Simulation summary

With DFT (r2SCAN), we obtain for BaUO4 in R-3m a magnetic moment of 0.0 μ_B/atom.
With hybrid DFT (HSE06), we obtain for KLiB2O4 in Pmn2_1 a magnetic moment of 0.0 μ_B/atom.
With r2SCAN+U, we obtain for Na2FeO3 in C2/m a magnetic moment of 0.0 μ_B/atom.
Calculations on rocksalt SrPo with r2SCAN+rVV10 yield a magnetic moment of 0.0 μ_B/atom.
With DFT (r2SCAN), we obtain for LaMgSb in P4/nmm a magnetic moment of 0.1 μ_B/atom.
Calculations on Ag2WO4 in Fddd with r2SCAN+rVV10 yield a magnetic moment of 0.0 μ_B/atom.
Calculations on Y2Co3Al in P4_332 with DFT (r2SCAN) (remark: the magnetic order is undecided) yield a magnetic moment of 0.6 μ_B/atom.
Calculations on Rb2PdSe2S4 in P4_2/m with DFT (PBEsol) yield a magnetic moment of 0.0 μ_B/atom.
Calculations on NiNbO4 in I4_1md with DFT (r2SCAN) yield a magnetic moment of 0.2 μ_B/atom.
With DFT (r2SCAN), we obtain for ZrMoGe in P-62m a magnetic moment of 0.3 μ_B/atom.
Calculations on Sc3Ir3Si2B in P-62m with DFT (r2SCAN) yield a magnetic moment of 0.0 μ_B/atom.
With r2SCAN+U, we obtain for Li2NiO3 in C2/m a magnetic moment of 0.0 μ_B/atom.
Calculations on LaPd2Ga2 in P4/nmm with DFT (r2SCAN) yield a magnetic moment of 0.0 μ_B/atom.
With DFT (PBE), we obtain for WOs in Pnma a magnetic moment of 0.0 μ_B/atom.
With DFT (r2SCAN), we obtain for NaScS2 in R-3m a magnetic moment of 0.0 μ_B/atom.
With DFT (r2SCAN), we obtain for YRh4Si4 in I4/mmm a magnetic moment of 0.0 μ_B/atom.
With r2SCAN+rVV10, we obtain for Rb2NaAu3Bi2 in P21/m a magnetic moment of 0.0 μ_B/atom.
With r2SCAN+rVV10, we obtain for CsAuTe2 in P4/mbm a magnetic moment of 0.0 μ_B/atom.
With r2SCAN+U, we obtain for KCoMnF7 in P-1 a magnetic moment of 0.0 μ_B/atom.
With DFT (r2SCAN), we obtain for NaGeIrO4 in P4_122 a magnetic moment of 0.0 μ_B/atom.
With DFT (PBE), we obtain for Dy2Ir5B2 in R-3m (remark: 4f moments left out) a magnetic moment of 0.0 μ_B/atom.
With DFT (r2SCAN), we obtain for Ti6Hg2B in P-3m1 a magnetic moment of 0.6 μ_B/atom.
With DFT (r2SCAN), we obtain for KBa2Nb3O10 in I-4m2 a magnetic moment of 0.0 μ_B/atom.
Calculations on Sm7Hg6Si2 in P2/m with DFT (r2SCAN) (remark: 4f moments left out; the magnetic order is undecided) yield a magnetic moment of 0.0 μ_B/atom.
Calculations on Cs2PbCdF6 in Fm-3m with DFT (PBE) yield a magnetic moment of 0.0 μ_B/atom.
With DFT (PBE), we obtain for Rb2ThF6 in P-62m a magnetic moment of 0.0 μ_B/atom.
With DFT (r2SCAN), we obtain for CsRbAu2O2 in Immm a magnetic moment of 0.0 μ_B/atom.
With DFT (r2SCAN), we obtain for cubic RbSnI3 a magnetic moment of 0.0 μ_B/atom.
Calculations on TlInS2 in C2/c with DFT (r2SCAN) yield a magnetic moment of 0.0 μ_B/atom.
Calculations on Fe3Cr3O8 in R-3m with DFT (r2SCAN) yield a magnetic moment of 0.3 μ_B/atom.
With r2SCAN+U, we obtain for VO(PO4) in P4/nmm a magnetic moment of 0.0 μ_B/atom.
Calculations on Sr2TiSnO6 in Fm-3m with r2SCANh yield a magnetic moment of 0.0 μ_B/atom.